Calculated properties

[GGA-PBEsol] WRuNiSi3 (space group R3m): formation energy = -0.21 eV/atom
[GGA-PBEsol] YRu2P2 (space group P4/nmm): calculated band gap = 0.00 eV
[GGA-PBEsol] VTe5 (space group Cmcm) (remark: doubtful: it includes the strain energy of another functional's geometry): formation energy = -0.08 eV/atom
[HSE] Sc2Cu4SiGeC2 (space group Amm2): density of states within about 0.2 eV of the Fermi level = 0.337 states/eV per atom